First-principles data

* WSSe (P-6m2): r²SCAN+D3(BJ) length of lattice vector a 3.231 Å, lattice parameter c 12.74 Å, mass density 8.499 g/cm3, average nearest-neighbour interatomic distance 2.469 Å, minimum first-shell distance around W 2.419 Å, maximum distance from W to its first-shell neighbors 2.518 Å
* Hg3Mg5S7Se (P3m1), +2% (0001) biaxial strain: DFT-r2SCAN length of lattice vector a 4.194 Å, lattice parameter c 26.08 Å, mass density 4.291 g/cm3, average nearest-neighbour interatomic distance 2.491 Å, minimum first-shell distance around Se 2.548 Å, maximum distance from Se to its first-shell neighbors 2.690 Å
* Nb3CrAl2C2 (P3m1): DFT-r2SCAN length of lattice vector a 3.053 Å, lattice parameter c 13.55 Å, mass density 6.204 g/cm3, average nearest-neighbour interatomic distance 2.278 Å
* Li7Mg5Ni4Ag2 (Cm), +0.5% (001) biaxial strain: DFT-r2SCAN length of lattice vector a 17.94 Å, cell length b 4.432 Å, lattice parameter c 7.498 Å, mass density 3.778 g/cm3, average nearest-neighbour interatomic distance 2.608 Å, minimum first-shell distance around Ni 2.547 Å